Task: estimate the PBEsol ΔSCF on r2SCAN+rVV10 geometries result for a P atom (bonded to 3 Cl, and to Ru of the surface) of intact adsorbed PCl3 on clean Ru(0001) surface (surface concentration Γ = 0.99 nm⁻²) (remark: its lab check passed, but had no case like this; at best metastable, as a reacted form is lower).
Answer: E_B(P 2p3/2) (E_F = 0, calibrated to one experimental line) 131.31 eV

Q: What does r2SCAN ΔSCF on r2SCAN+rVV10 geometries give for a P atom (in a molecule with no bond to the surface; bonded to 3 O and C) of intact adsorbed BuPO3H2 on hydroxylated α-Al₂O₃(0001) surface with 15.3 bridging OH groups per nm² (surface concentration Γ = 0.73 nm⁻²) (remark: its lab check passed, but had no case like this)?
A: The P 2p3/2 core ionization energy (relative to the vacuum level of the surface with no adsorbate, calibrated using one experimental peak) is 137.56 eV.